First-principles data

At the r²SCAN+D3(BJ) level, SrTiO3 [P63/mmc, hexagonal] (under biaxial strain of +2.4% in the (0001) plane) shows a direction-averaged hole mass mh (harmonic mean) of 1.528 m_e, an E_strained − E_unstrained of 14.00 meV/atom and a direction-averaged in-plane stress σip (positive for tension) of 7.407 GPa.

At the PBEsol level, a two-dimensional (2D) nanosheet of BiSbTe3 (biaxial in-plane strain ε = +3%) shows an E_strained − E_unstrained of 12.03 meV/atom and a mean in-plane stress (σxx + σyy)/2 (negative in compression) of 2.004 N/m.

At the PBEsol+D3(BJ) level, InGaSe2 [P-6m2] (+0.8% biaxial strain in the (0001) plane) shows an average electron effective mass of 0.08 m_e.

At the PBEsol level, Fe2PdPt3Ni2 [Cmmm, orthorhombic] shows an atomic volume of 13.1 A^3/atom.

At the PBEsol level, Sr2HfZrN4 [C2/m, monoclinic] shows a lattice parameter a of 11.90 angstrom, a unit-cell edge length b of 3.334 angstrom, a c-axis length of 5.775 angstrom, a mass density of 7.362 g cm⁻³, a ⟨dNN⟩ of 2.335 angstrom and a β (conventional cell) of 99.31 degrees.

According to PBEsol, Ge5Si3C2 [R3m] has an electronic density of states near the Fermi level (within about 0.2 eV) of 0.139 states/eV per atom.

At the WC level, Ga2TeS [R-3m, rhombohedral] shows an electronic density of states near the Fermi level (within about 0.2 eV) of 0.426 states/eV per atom and an avg. Fermi velocity vF of 8.606 10⁵ m/s.

At the PBEsol level, Cd5Ga3 [Pmmm] shows a formation energy per atom of 0.06 eV/atom.

At the SevenNet-l3i5 (machine-learned potential) level, Y3CH5 [P-62m, hexagonal] shows a softest optical mode frequency at q = 0 (negative if unstable) of -196.6 cm^-1.

At the PBEsol level, HfO2 [P42/nmc, tetragonal] ([001] axis strained uniaxially by -1%) shows a softest optical mode frequency at q = 0 (negative if unstable) of 105.7 cm^-1.

At the PBEsol level, HfC [P63/mmc, hexagonal] shows a formation energy per atom of -0.71 eV/atom. As measured, HfC (Fm-3m) has a formation enthalpy of -209.6 kJ/mol.

At the SevenNet-0 (machine-learned potential) level, HfZrSiGeO8 [Imm2, orthorhombic] shows a Voigt–Reuss–Hill shear modulus of 106.6 GPa, a Young's modulus (Voigt–Reuss–Hill average) of 275.3 GPa, an isotropic Poisson ratio (VRH) of 0.291, a vL (polycrystal) of 7.550 km/s, a polycrystalline shear wave velocity of 4.101 km/s and a Debye temperature derived from elastic moduli of 614.8 K.

At the HSE06@PBE level, AuBS2 [I-42d] shows a calculated minimum vertical band gap of 2.557 eV.

According to LDA, Li5AgCl6 [C2/m] (+1% biaxial strain in the (010) plane) has an atomic volume of 16.4 A^3/atom.

At the vdW-DF2 level, rock-salt LaSb [Fm-3m, cubic] (under biaxial strain of -2% in the (001) plane) (remark: without LO-TO splitting) shows a highest-frequency Γ mode without LO–TO splitting of 122 cm^-1.

According to LAK, Nb5As6 [P63/mcm, hexagonal] has an electronic density of states near the Fermi level (within about 0.4 eV) of 0.565 states/eV per atom.